First-principles data

At the DFT-PBEsol level, the (100) surface of Pb2FeTaO6 (lead ferrotantalate) in No. 87 (film thickness 11.2 Å) (remark: not the ground state) shows a CBM depth below vacuum of 4.90 eV.

According to DFT (r2SCAN), the (110) surface of CaAg2TeSe4 in Imma (5.7 Å film) has an average distance from each atom to its closest neighbor of 2.634 Å, a slab thickness d between the centres of the outermost atoms of 3.931 Å and a minimum atomic pair distance r_min of 2.524 Å.

At the hybrid DFT (HSE06) level, the (111) surface of ordered W0.5Mo0.5 in No. 227 (film thickness 3.6 Å) shows a density of states within about 0.2 eV of the Fermi energy of 1.276 states/eV per atom.

At the DFT (r2SCAN) level, W substituting for Nb (5-fold site) in Ba2Nb5O9 in P4/mmm (1 in 10) shows a substitution energy of 2.11 eV.

At the HSEsol level, the (110) surface of CsKPdH2 in No. 107 (film thickness 9.0 Å) shows a computed electronic band gap of 1.87 eV.

According to hybrid DFT (HSE06), the (110) surface of In2GeS in No. 122 (film thickness 6.3 Å) has a computed direct band gap of 1.025 eV.

According to OFR2, Mg2Zn4Se5Te in Cm (remark: doubtful: it includes the strain energy of another functional's geometry) has a formation energy from the elements of -0.86 eV atom⁻¹.

According to PET-OMAD-S (machine-learned potential), CdZn2STe2 in No. 44 has a shear modulus (VRH average) of 21.06 GPa, a modulus of elasticity (Hill average) of 55.63 GPa, a VRH Poisson's ratio of 0.321, a longitudinal wave speed cL in a polycrystal of 3.817 km/s, a transverse elastic wave velocity in the polycrystal of 1.960 km/s and a Debye temperature from elastic wave velocities of 218.4 K.

At the DFT (r2SCAN) level, a neutral bismuth vacancy (V_Bi) in Na3Sr2CaSb2Bi in No. 38 (36-atom simulation cell) shows an average outward movement of the atoms coordinating the defect site of -0.049 Å and a maximum change in position of a host atom of 0.289 Å.

According to PET-OMAD-S (machine-learned potential), Si substituting for C in W2Cr2CN3 in P-6m2 (1 in 4) has a substitution energy of 1.39 eV.

At the r2SCAN+D3(BJ) level, a neutral titanium-on-molybdenum antisite (Ti_Mo) (8-fold site) in TiTaMo2 in No. 99 (32-atom simulation cell) shows a density of states within about 0.4 eV of the Fermi energy of 1.035 states/eV per atom.

At the r2SCAN+D3(BJ) level, ordered Sr0.2Ca0.8S in No. 12 shows a computed electronic band gap of 2.78 eV.

At the PBEsol+DMFT level, V2W3N5 in No. 8 shows a maximum dynamically screened moment of a d shell in the paramagnetic state of 0.205 μ_B and a max. instantaneous d moment of 1.725 μ_B.

At the hybrid DFT (HSE06) level, the (010) surface of In2AlAs2Sb in No. 8 (film thickness 4.3 Å) shows a computed direct band gap of 2.135 eV.

According to rVV10, a molybdenum-for-germanium substitution (Mo_Ge) in GeSb2Te4 (GST-124) in No. 160 (site fraction 1/4) (remark: doubtful: the moment doesn't fit the electron count, so bands are partly filled on this k-mesh) has a total spin moment per cell of 3.001 μ_B and a maximum site-projected spin moment of 2.155 μ_B.

At the DFT (r2SCAN) level, a film, in (100) orientation, of FeIrB (about 8 Å thick, orientation given in the ordered crystal's axes, with ruthenium in place of the outermost iron) shows a work function Φ of 4.89 eV.